Calculated properties

r2SCAN+U predicts that Ni3HfO5 (space group Pc) has a maximum atomic magnetic moment μ_max of 1.66 Bohr magnetons, a saturation magnetization of 0.00 T and a min(E_non-FM) − E_FM of -91 meV per magnetic atom.
HSE06 gives Na2OsNbO6 (space group P21/c) a maximum atomic magnetic moment μ_max of 1.31 Bohr magnetons, a saturation magnetization of 0.00 T and a min(E_non-FM) − E_FM of -145 meV per magnetic atom.
r2SCAN predicts that Fe2ScSi2 (space group Pbcm) has a maximum atomic magnetic moment μ_max of 2.20 Bohr magnetons, a saturation magnetization of 0.00 T and a min(E_non-FM) − E_FM of -94 meV per magnetic atom.
r2SCAN predicts that Co3Se4 (space group P21/m) has a maximum atomic magnetic moment μ_max of 2.06 Bohr magnetons, a saturation magnetization of 0.00 T, an abs((N_↑ − N_↓)/(N_↑ + N_↓)) at E_F of 0.00 % and a min(E_non-FM) − E_FM of -66.3 meV per magnetic atom.
r2SCAN predicts that BaSr5As3 (space group P-1) has a maximum atomic magnetic moment μ_max of 0.10 Bohr magnetons and an abs((N_↑ − N_↓)/(N_↑ + N_↓)) at E_F of 0.00 %.
r2SCAN gives V2Cr3Si (space group P-3m1) a maximum atomic magnetic moment μ_max of 2.33 Bohr magnetons, a saturation magnetization of 0.00 T and an abs((N_↑ − N_↓)/(N_↑ + N_↓)) at E_F of 0.00 %.
r2SCAN+rVV10 predicts that Mn2As2Se5 (space group P-1) has a maximum atomic magnetic moment μ_max of 4.30 Bohr magnetons, a saturation magnetization of 0.00 T and a min(E_non-FM) − E_FM of -42.6 meV per magnetic atom.
r2SCAN+U+rVV10 gives infinite-layer CuO2Sr (space group P4/mmm) a maximum atomic magnetic moment μ_max of 0.54 Bohr magnetons, a saturation magnetization of 0.00 T and a min(E_non-FM) − E_FM of -128 meV per magnetic atom.